Computed values

When Co4NbSc in F-43m (under biaxial strain of +1% in the (110) plane) is calculated with HSE06 hybrid DFT, the calculated band gap is 0.00 eV.
When AlCa2O6Ta in R-3 is calculated with r2SCAN+D3(BJ)-ATM (remark: without LO-TO splitting), the ω_max(Γ) is 876 cm⁻¹.